Computed values

We ran r²SCAN on Hf2VFeAl2 [Amm2] and found that its ρ is 8.77 g/cm3, its E_hull (compound itself excluded from the hull) is 54 meV per atom, its E_coh per atom is 5.22 eV/atom and its N(EF) is 0.69 per eV per atom.

We ran r²SCAN on yttrium hafnium cobalt arsenide (YHfCoAs2) [P63mc, #186] and found that its ρ is 8.45 g/cm3, its E_hull (compound itself excluded from the hull) is 41 meV per atom and its E_coh per atom is 5.37 eV/atom.

We ran r²SCAN on LiCaTa2O6F [Imma] and found that its ρ is 6.26 g/cm3, its E_hull (compound itself excluded from the hull) is 40 meV per atom and its E_coh per atom is 6.64 eV/atom.

We ran r²SCAN on manganese titanium selenide (MnTiSe4) [P-3m1, #164] and found that its ρ is 5.07 g/cm3, its E_hull (compound itself excluded from the hull) is -1 meV per atom, its E_coh per atom is 3.99 eV/atom and its N(EF) is 0.15 per eV per atom.